When an N atom (bonded to 4 Ga at 1.86 to 2.01 Å; 3.2 Å from the defect's centre; 6.1 Å into the GaN from the interface at the N face (000-1) of GaN) at an N vacancy (charge +3; 6.2 Å into the GaN from the interface at the N face (000-1) of GaN) in a stack of pseudomorphic Al0.25Ga0.75N on GaN(0001) is calculated with HSE06 hybrid DFT (remark: one small model of the interface; the alloy is an ordered stand-in), the IAO atomic charge of nitrogen in the electronic ground state is -0.84 e.